DFT results

Cr2FeMo (Fm-3m, no. 225), same cell size and shape as V2MoFe by PBEsol -> magnetization M 0.5 Bohr magnetons per atom